Simulation summary

| Compound | Space group | Method | Remark | Result |
|---|---|---|---|---|
| Al2WO5 | P21/c | r²SCAN | - | mass density 6.98 g/cc; formation energy ΔE_cp relative to the most competing phases 64 meV atom⁻¹; atomisation energy per atom 6.47 eV per atom; N(E_F) 0.06 per eV per atom |
| YPd3Bi3 | P3m1 | r2SCAN+rVV10 | - | mass density 10.51 g/cc; formation energy ΔE_cp relative to the most competing phases 68 meV atom⁻¹; atomisation energy per atom 4.18 eV per atom; N(E_F) 0.33 per eV per atom |
| FrMoO3F | P41, no. 76 | r2SCAN+rVV10 | - | ΔH_f -2.46 eV per atom |
| GdB2C | Pbam, no. 55 | r²SCAN | - | mass density 7.18 g/cc; formation energy ΔE_cp relative to the most competing phases 9 meV atom⁻¹; atomisation energy per atom 6.55 eV per atom; N(E_F) 0.20 per eV per atom |
| Zr2CuSi | P42/nmc, no. 137 | r²SCAN | the magnetic order is undecided | site magnetic moment (max.) 0.22 μB; μ_0M 0.08 T; abs((N_↑ − N_↓)/(N_↑ + N_↓)) at E_F 1 %; energy by which FM order is favored over the best competing order 0.0 meV per magnetic atom |
| ZnNi2ZrO5 | P21/c, no. 14 | r2SCAN+U | - | ΔH_f -2.15 eV per atom |
| NbMn4P2 | P42/mnm | r²SCAN | - | site magnetic moment (max.) 2.11 μB; μ_0M 0.00 T; abs((N_↑ − N_↓)/(N_↑ + N_↓)) at E_F 0.00 %; energy by which FM order is favored over the best competing order -71 meV per magnetic atom |
| Ba4CoS5 | Pca21 | r²SCAN | - | ΔH_f -2.02 eV per atom |